Compound; Space group; Case; Theory; Remark; Result
InGaZnO₄ in a low-density amorphous state at 5.24 g/cm³; -; "O atom (bonded to 2 In and 2 Zn; 2.84 Å from the defect) at interstitial H (charge -1; as H on metal; nearest metals In at 1.8 Å, In at 1.9 Å, Zn at 2.8 Å, Zn at 3.0 Å and Zn at 3.3 Å)"; HSE06 on r²SCAN geometries; "such values missed their lab check; a learned potential made the glass; usually not the lowest form at this charge; includes a lasting rearrangement of the glass"; nuclear quadrupole coupling constant C_Q of ¹⁷O 2.53 MHz
L10 PtCd; -; -; r2SCAN meta-GGA; not checked against measurements; "ballistic-limit conductance per cross-sectional area, current crossing the (001) plane 0.765 ×10¹⁵ S/m²; ballistic-limit conductance per cross-sectional area, current crossing the (100) plane 0.656 ×10¹⁵ S/m²; ballistic-limit conductance per cross-sectional area, current crossing the (110) plane 0.599 ×10¹⁵ S/m²; ballistic-limit conductance per cross-sectional area, current crossing the (101) plane 0.668 ×10¹⁵ S/m²; ballistic-limit conductance per cross-sectional area, current crossing the (111) plane 0.640 ×10¹⁵ S/m²; mean ballistic G/A, averaged over all planes 0.664 ×10¹⁵ S/m²"
alpha-aluminum oxide; -; copper on the aluminum site (Cu_Al), charge +1, spin 1/2, about C1 symmetry, nucleus: Cu with 6 O at 1.86 to 1.99 Å, part of the defect and with the most spin; r²SCAN on HSE06 geometries; "transition-metal guests' couplings missed their lab check; much of the isotropic part may be the PAW potential's error; the orbital term is left out, and may be large"; Fermi contact contribution to the ⁶³Cu hyperfine coupling -266 MHz
one W atom on suspended single-layer h-BN with a double vacancy; -; where the atom settles on the sheet; r²SCAN+rVV10; this method missed its lab check; absolute out-of-plane displacement from the sheet mid-plane 0.80 Å
Mo(NH₂)Cl* → Mo(HCl)(NH)* on the Mo/N-terminated β-Mo₂N(001) surface; -; -; optB88-vdW//rev-vdW-DF2; "the same calculation in rev-vdW-DF2 missed its lab check; the program warned about an electronic state"; energy barrier for the surface reaction from the adsorbed initial state 2.80 eV
gas-phase dissociative ionization e⁻ + ZrMe → Zr + CH3⁺ + 2 e⁻; -; -; CCSD(T)//ωB97X-D3(BJ); "not checked against measurements; a ground state's spin is unsure; spin-contaminated; an atom's spin-orbit lowering may be too small"; reaction threshold energy from thermochemistry at 0 K 12.38 eV
oxygen vacancy in amorphous indium–gallium–zinc oxide (In:Ga:Zn atomic ratio 10:1:1); -; structure 1, 177 atoms per cell, EF = EC, μ = ½E(O₂); HISS; "a learned potential made the glass; not checked against measurements"; combined formation (lowest) and long-range migration energy, E_f + Eb, in the +2 charge state 3.98 eV
gas-phase dissociative ionization e⁻ + dmbd → CH3C(CH2)C(CH2)2⁺ + H + 2 e⁻; -; parent molecule: 2,3-dimethyl-1,3-butadiene; PBE0-D3(BJ)//ωB97X-D3(BJ); -; reaction threshold energy from thermochemistry at 0 K 11.53 eV
a-InGaZnO (In:Ga:Zn = 2:1:1); -; "O atom (bonded to 2 In and 2 Zn; 3.18 Å from the defect) at an O vacancy (charge 0; the missing O was bonded to 2 In and 2 Zn; nearest metals Zn at 1.6 Å, In at 1.9 Å, In at 2.2 Å, Zn at 2.4 Å and In at 3.5 Å)"; HSE06 on r²SCAN geometries; "such values missed their lab check; a learned potential made the glass"; nuclear quadrupole coupling constant C_Q of ¹⁷O -1.90 MHz
clean Ir(111) surface; -; Cl atom (bonded to 3 Ir of the surface) of reacted MoOCl4 (split into Cl3MoO (on Ir) and Cl (on Ir)), θ = 0.98 nm⁻²; PBEsol ΔSCF on r²SCAN+rVV10 geometries; "its lab check passed, but had no case like this; other products may be lower"; BE(Cl 2p3/2) relative to the Fermi edge with single-line experimental calibration 198.86 eV
encounter complex in the gas-phase protolytic reaction of GaF₃ with CH₃OH yielding Ga(CH₃O)F₂ and HF; -; multiplicity: singlet; ωB97M-V//ωB97X-D3(BJ); not checked against measurements; H − H(separated reactants) at 298 K -120.7 kJ/mol
an isolated pair of neutral Br and Cs atoms; -; lowest electronic state found, spin-unrestricted; scalar-relativistic LDA; unlike r2SCAN's; excess of α over β electrons at an interatomic distance of 1.4 Å 0.00
ordinary Si–Si bond in the vicinity of the Si(001)/Si₄O₅N₂ interface; -; 1.0 Å into the Si from interface 1, total charge +1, reaction: among the atoms of Si-H-Si, a step that breaks Si-H and Si-H and forms Si-Si and O-H; HSE06 hybrid DFT; "one path at one site in one model; a more direct path may be much lower; the products have a lower arrangement; not checked against measurements"; reverse activation energy 0.72 eV
hexagonal Li₅Ni₃N₃; P-62m; r2SCAN-optimized geometry; LAK + Boltzmann transport with a constant relaxation time; "the same calculation in r2SCAN missed its lab check on Hall coefficients for a constant mean free path; a component's sign depends on the scattering that is assumed; so anisotropic that a polycrystal's value can lie far from the mean; numerically unsure, as it hardly conducts in one direction"; "normal Hall coefficient at 295 K (low field along a, negative for n-type conduction) -0.506 ×10⁻¹⁰ m³/C; ordinary Hall coefficient R0 in the low-field limit (T = 295 K, H ∥ c, negative for electrons) -18.3 ×10⁻¹⁰ m³/C; orientationally averaged weak-field ordinary Hall coefficient at 295 K -6.44 ×10⁻¹⁰ m³/C"
electron-impact ion-pair formation from gas-phase MoO₂ClBr giving MoOClBr⁺ and O⁻; -; -; ωB97M-V//ωB97X-D3(BJ); not checked against measurements; reaction threshold energy from thermochemistry at 0 K 13.50 eV
a-InGaZnO (In:Ga:Zn = 1:3:6); -; "Zn atom (bonded to 4 O; 3.14 Å from the defect) at an O vacancy (charge 0; the missing O was bonded to 2 Ga and 1 Zn; nearest metals Ga at 1.3 Å, Ga at 1.7 Å, Zn at 2.3 Å, Ga at 3.1 Å and Zn at 3.1 Å)"; LAK on r²SCAN geometries; "such values missed their lab check; a learned potential made the glass"; QCC C_Q for Zn-67 -22.6 MHz
amorphous indium zinc oxide with an atomic In:Zn ratio of 1:2; -; "Zn atom (neighbours O at 1.88, 1.90 and 1.97 Å; H at 1.66 Å; nearest metal Zn at 2.77 Å; 1.66 Å from the defect) at interstitial H (charge 0; as H on metal; nearest metals Zn at 1.7 Å, In at 2.2 Å, Zn at 2.3 Å, Zn at 2.7 Å and In at 3.2 Å)"; LAK on r²SCAN geometries; "a learned potential made the glass; the structure isn't a minimum in HSE06; this form is never the stable one in HSE06"; "s-orbital spin population in the atom's PAW sphere -0.012 electrons; p-orbital spin population in the atom's PAW sphere 0.022 electrons; spin-up minus spin-down d occupation in the atom's PAW sphere 0.075 electrons"
amorphous Si3N4 with 4.3 NH2 and 4.3 NH per nm²; -; "bis(ethylcyclopentadienyl)ruthenium adsorbed on a full inhibitor layer of acetylacetone (enol) (bound by Hacac + NH2* → C5H7O2* + NH3; 3.4 per nm²), 1.16 nm² cell, gas at 10 Pa"; transition-state theory on optB88-vdW//r²SCAN+rVV10; "not checked against measurements; one patch of a glass that a learned potential made; the slab has a lower form; with estimated vibrations"; log₁₀ of the equilibrium fractional surface coverage of the undissociated molecule at 250 °C, reactions excluded -6.0
orthorhombic Cs₂Cu₅Se₄; Cmcm; relaxed using the r2SCAN functional, a the shortest axis and b the longest; LAK; -; "a-axis ρ₀λ figure of merit in the constant-mean-free-path approximation 19.6 ×10⁻¹⁶ Ω m²; ρ₀λ product along b (constant mean free path approximation) 667 ×10⁻¹⁶ Ω m²; ρλ along the c axis at constant λ 170 ×10⁻¹⁶ Ω m²; resistivity-mean free path product ρλ in the constant-λ approximation (from the orientationally averaged conductivity) 51.3 ×10⁻¹⁶ Ω m²"
bare TiSi₂(001) (C54 phase) vs OH-terminated amorphous HfO₂ (6.7 groups/nm²); -; "initial uptake of MoO2Cl2 after the inhibitor butanal (100 Pa; a layer with a one-molecule gap in each cell wherever it stays), precursor partial pressure 10 Pa"; transition-state theory on optB88-vdW//r²SCAN+rVV10 (no better than guessing on published processes); "r2SCAN+rVV10 missed its lab check on sticking probabilities; first steps on ideal surfaces, not a film's selectivity; one patch of a glass that a learned potential made; the slab has a lower form; this approach missed its lab check on selectivity; uptake on HfO2 is rough"; decimal log of the ratio of uptake rates on TiSi₂(001) and on HfO₂ at 250 °C 0.0
thermal ALD of CuAl2 on Al-terminated θ-CuAl2(001) from Cu(P(CH3)3)(acac), then Al(CH3)3, then H2; -; doses: 10 Pa for 2 s then 100 Pa for 10 s then 100 Pa for 10 s, with 5 s purges, acac: acetylacetonate; a mean-field microkinetic model on r²SCAN+rVV10//rev-vdW-DF2 (worse than guessing on published processes); "this model missed its lab check; the precursor already loosens a ligand as it lands; the model has no sink for the precursor's carbon, so any that stays limits growth; saturation is unsure, as dense layers rebuild the surface; no growth of CuAl2, with solid Al2O3 favoured; that may be false, as this functional puts deposition too far uphill"; "net Al loading per cycle at T = 100 °C 0.00 atoms/nm²; net Cu loading per cycle at T = 100 °C 0.00 atoms/nm²; net Al loading per cycle at T = 200 °C 0.00 atoms/nm²; net Cu loading per cycle at T = 200 °C 0.00 atoms/nm²"
model ruthenium native oxide, disordered RuO₂ on Ru(0001), OH density 3.8 per nm²; -; reaction Ru(tmm)(CO)3 → Ru(CO)3* + tmm* (Ru(tmm)(CO)3 = tricarbonyl(trimethylenemethane)ruthenium), 1.57 nm² supercell; RPBE//r²SCAN+rVV10; "not checked against measurements; its electronic state is in doubt; one patch of a glass that a learned potential made"; E(adsorbed products) − E(separated reactants) 1.63 eV
amorphous fluorinated silicon oxide (SiOF) with 7 at.% fluorine (simulation cell Si₃₆F₈O₆₈); -; reaction Si-F + HF → Si-F + HF of one molecule with one Si-F bond, at one 1.58 Å bond picked as typical, with the attacked Si bonded to F at 1.58, O at 1.60, O at 1.60 and O at 1.61 Å, and the leaving F to 1 Si, in the product; r²SCAN+rVV10; the glass is a bond-switching model; "Bader charge on the attacked Si atom 3.28 e; AIM charge on the fluorine atom from the reactant molecule -0.85 e"
electron-impact polar dissociation of Sn(SH) gas to SH⁻ + Sn⁺; -; -; B2GP-PLYP-D3(BJ)//ωB97X-D3(BJ); not checked against measurements; reaction threshold energy from thermochemistry at 0 K 7.88 eV